Calculated properties

Within r2SCAN meta-GGA, HfZrO4 (P-4m2) (at 300 K) is found to have a size of cubic forces relative to harmonic forces in per cent for classical thermal motion of 12, a four-phonon scattering as a percentage of all scattering of heat-carrying phonons of 14 and a percentage of lattice thermal conductivity from wave-like tunnelling of 16.
Electrons in RbZnBP2O8 (P-1) was studied in r²SCAN+SOC, where its (S²σ/τ)_max at T = 300 K equals 3.1 ×10¹⁰ W/(m K² s), its (S²σ/τ)_max at T = 600 K equals 8.6 ×10¹⁰ W/(m K² s) and its (S²σ/τ)_max at T = 900 K equals 15 ×10¹⁰ W/(m K² s).
P-type conduction in triclinic C12H2AgBr2N4 (P-1, #2) was studied in HSE06+SOC, where its Seebeck coefficient at 600 K and a carrier concentration of 1e+18 cm⁻³ equals 146 uV/K, its Seebeck coefficient at 600 K and a carrier concentration of 1e+19 cm⁻³ equals 434 uV/K, its Seebeck coefficient at 600 K and a carrier concentration of 1e+20 cm⁻³ equals 292 uV/K and its Seebeck coefficient at 600 K and a carrier concentration of 1e+21 cm⁻³ equals 82 uV/K.
Within r2SCAN meta-GGA, orthorhombic Gd3O7Sb (Cmcm, #63) is found to have a total magnetic moment per atom of 0.00 μB per atom.
3R-Ta2CS2 (R-3m) was studied in r²SCAN+SOC (remark: The undoped crystal's own electrons and holes change the coefficient by 10 μV/K or more up to 10²¹ per cm³ at 300 K, up to 10²¹ at 600 K and up to 10²¹ at 900 K, and the second set's often at heavier doping and lower temperature too. Those values, of which some even have their sign reversed, hang on the overlap, and on giving electrons and holes the same relaxation time. r2SCAN can close a real gap), where its intrinsic σ/τ along the a axis at 300 K equals 490 ×10¹⁸ per Ω m s, its intrinsic σ/τ along the a axis at 600 K equals 480 ×10¹⁸ per Ω m s, its intrinsic σ/τ along the a axis at 900 K equals 480 ×10¹⁸ per Ω m s, its σ_cc/τ at zero doping and T = 300 K equals 49 ×10¹⁸ per Ω m s, its σ_cc/τ at zero doping and T = 600 K equals 49 ×10¹⁸ per Ω m s and its σ_cc/τ at zero doping and T = 900 K equals 50 ×10¹⁸ per Ω m s.
Within r²SCAN+U, triclinic CoNd2O14S2Te2 (P-1, #2) is found to have a phonon cut-off frequency ν_max of 1223 cm⁻¹, an ω_LO,max at Γ of 1222 cm⁻¹, a mean phonon frequency of 419 cm⁻¹, a Debye temperature from the mean phonon frequency of 805 K, a largest frequency gap in the phonon band structure of 201 cm⁻¹ and an energy of zero-point lattice vibrations of 78.0 meV per atom.
Within r2SCAN meta-GGA, cubic AsGa4P3 (P-43m, #215) is found to have a 11 component of the elastic stiffness tensor in Voigt notation of 136 GPa, a 12 component of the elastic stiffness tensor in Voigt notation of 57.9 GPa and a 44 component of the elastic stiffness tensor in Voigt notation of 69.6 GPa.
orthorhombic dibarium diphosphate (Pnma, #62) (300 K) was studied in r2SCAN meta-GGA, where its a-axis κ_ph within one 100 nm crystallite equals 1.2 W m⁻¹ K⁻¹, its phonon thermal conductivity in the b direction inside one 100 nm grain equals 1.3 W m⁻¹ K⁻¹ and its intragrain lattice thermal conductivity along c for a grain size of 100 nm equals 0.89 W m⁻¹ K⁻¹.
Within r2SCAN meta-GGA, Ca3GaAs3 (Pnma) (at 600 K) is found to have an a-axis κ_ph within one 100 nm crystallite of 0.81 W m⁻¹ K⁻¹, a phonon thermal conductivity in the b direction inside one 100 nm grain of 1.4 W m⁻¹ K⁻¹ and an intragrain lattice thermal conductivity along c for a grain size of 100 nm of 0.69 W m⁻¹ K⁻¹.
Within r²SCAN+rVV10, SnGeS3 (P21/c) is found to have a mean on-site interatomic force constant (IFC) for Sn of 66 N/m, a mean on-site interatomic force constant (IFC) for Ge of 257 N/m and a mean on-site interatomic force constant (IFC) for S of 130 N/m.
triclinic Ag3Cu3P2S8 (P1, #1) was studied in r2SCAN meta-GGA, where its temperature derivative of the conduction band minimum energy at 300 K without thermal expansion equals -0.24 meV/K, its CBM ZPR (fixed lattice) equals -66 meV and its phonon-induced CBM shift at T = 300 K in a fixed cell equals -106 meV.
P-type conduction in orthorhombic CdCu2S4Si (Pmn21, #31) was studied in r²SCAN+SOC, where its Seebeck coefficient at 300 K and a carrier concentration of 1e+18 cm⁻³ equals 542 uV/K, its Seebeck coefficient at 300 K and a carrier concentration of 1e+19 cm⁻³ equals 347 uV/K, its Seebeck coefficient at 300 K and a carrier concentration of 1e+20 cm⁻³ equals 176 uV/K and its Seebeck coefficient at 300 K and a carrier concentration of 1e+21 cm⁻³ equals 83 uV/K.